Hydrogen at an interstitial site (H(i)) in CuHgBe2InTe5 [P1] was studied in the study of a defect (r2SCAN, against HSE06's band edges), where its E_form (mid-gap Fermi level, growth conditions favoring the defect) equals 1.79 eV.
RbY7Te20 [Cm] was studied in r2SCAN+rVV10, where its elongation of the equilibrium crystal habit equals 1.13, its equilibrium crystal shape (ECS) flatness equals 2.42, its Wulff area fraction of the main facet family equals 56 %, its Wulff-shape surface energy Σγ_hkl A_hkl/ΣA_hkl equals 0.35 J m-2, its formation energy ΔE_f for a 5 nm crystallite equals -1.040 eV atom⁻¹ and its Wadell sphericity of the Wulff polyhedron equals 0.77.
The (02-21) surface of Rh3Zn4 [R-3] was studied in r²SCAN, where its surface energy σ equals 1.85 J m-2.
Within r²SCAN, Sc2Zr2GeS8 [P2_1/c] is found to have a net magnetic moment μ of 0.00 μB per atom.
Within r²SCAN, the (1-10) surface of AgBi2TaO4(TeO3)2 [P-1] is found to have a surface energy σ of 0.38 J m-2.
Within r²SCAN, VAsO4 [P2_1/m] is found to have an average volume per atom of 15.7 Å³ per atom.
CoPdPt2 [P4/mmm] was studied in r²SCAN, where its E_f equals -0.13 eV atom⁻¹.
Within r²SCAN, thortveitite-type Cd2V2O7 is found to have an electron self-trapping energy of 0.26 eV and a separation between the self-trapped electron level and the bottom of the conduction band of 0.83 eV.
Within HSE06, half-Heusler NbIrGe [F-43m] is found to have a net magnetic moment μ of 0.00 μB per atom.
Within r²SCAN, a neutral vacant nitrogen site (VN) in CrZr31O15N33 [P1] (N-rich) is found to have a ΔE_f of 0.59 eV.
Within r²SCAN, Pd3Pb2S2 [R-3m] is found to have an average volume per atom of 20.8 Å³ per atom.
Within r²SCAN, HfZn3 [Pm-3m] is found to have a net magnetic moment μ of 0.00 μB per atom.
Cu6GaGe [P4/mmm] was studied in r²SCAN, where its E_f equals -0.03 eV atom⁻¹.
Ta4Co3Au2 [I4/mcm] was studied in r²SCAN, where its incompressibility equals 203 GPa.
SrLu2Se4 [Pnma] was studied in r2SCAN+rVV10, where its net magnetic moment μ equals 0.00 μB per atom.
The (111) surface of Cr2C [Pnnm] was studied in r²SCAN, where its surface energy σ equals 2.49 J m-2.
Sr4TaO6 [R-3c] was studied in r²SCAN, where its ρ equals 6.15 g/cc and its energy of cohesion equals 5.92 eV atom⁻¹.
Within r²SCAN, the (012) surface of CaMnO3 [Pnma] is found to have a surface energy σ of 1.58 J m-2.
Zr4Ni2N [Fd-3m] was studied in a learned potential, on slabs that it relaxed and DFT didn't, where its average surface energy of the equilibrium crystal shape from slabs relaxed with a machine-learned potential rather than DFT equals 2.37 J m-2, its area fraction of the dominant facet family in the Wulff shape (MLIP-relaxed slabs, no DFT relaxation) equals 25 %, its Wulff shape flatness (MLIP-relaxed slabs, no DFT relaxation) equals 1, its Wulff shape elongation (MLIP-relaxed slabs, no DFT relaxation) equals 1 and its sphericity of the equilibrium crystal shape from slabs relaxed with a machine-learning potential rather than DFT equals 0.99.
Within G0W0 with spin-orbit coupling, Sr2Ca4Zn2As2Se5 [R-3m] is found to have a computed band gap of 1.60 eV.
The (001) surface of Au6AlS2 [P21/m] was studied in RPBE, where its ΔE_CO* (RPBE) equals 0.00 eV, its ΔE_COOH* (RPBE) equals -0.71 eV and its DFT-RPBE adsorption energy of CO relative to that of COOH equals 0.71 eV.
Within PBEsol, AgHg [P4/nmm] is found to have an average volume per atom of 19.1 Å³ per atom.
Within r²SCAN, BaYGaTaN3 [Cmcm] is found to have a net magnetic moment μ of 0.00 μB per atom.
CsY2CuSe4 [Cmcm] was studied in r2SCAN+rVV10, where its lowest E_f (antisite pair) equals 2.59 eV.
La5YO8(NO3)2 [P-1] was studied in r²SCAN, where its incompressibility equals 56 GPa.
orthorhombic FeTe2 was studied in r²SCAN, where its shear modulus G equals 80 GPa and its E-modulus equals 188 GPa.
Within r²SCAN, HfHgB [P-3m1] is found to have a ρ of 13.80 g/cc, an energy of cohesion of 4.92 eV atom⁻¹ and a Fermi-level density of states of 0.187 per eV per atom.
The (211) surface of HfZn2Al [P4/mmm] was studied in r²SCAN, where its surface energy σ equals 1.99 J m-2.
ZnNiF6 [R-3] was studied in HSEsol, where its average volume per atom equals 11.0 Å³ per atom.
Within r²SCAN, Ca2AgN [Cmcm] is found to have an incompressibility of 55 GPa.
Within r2SCAN+rVV10, the (001) surface of molybdomenite (PbSeO3) is found to have a VBM depth below vacuum of 5.80 eV.
Within r2SCAN+rVV10, a neutral Se vacancy in CdThSe3 [Cmcm] is found to have a change in total supercell magnetisation on introducing a vacancy of 0.00 Bohr magnetons.